| Crystal | Space group | Method | Remark | Enthalpy of formation [eV/atom] |
|---|---|---|---|---|
| MgZn₂AsClI₂ | Pm, monoclinic | HSE | - | -0.90 |
| intermetallic ScZrAl | P4/nmm, tetragonal | optB86b-vdW | - | -0.32 |
| intermetallic VPt₂Al | Fm3̄m, cubic | HSE | - | -0.93 |
| intermetallic ScZrAuZn | P4mm, tetragonal | optB86b-vdW | doubtful: it includes the strain energy of another functional's geometry | -0.51 |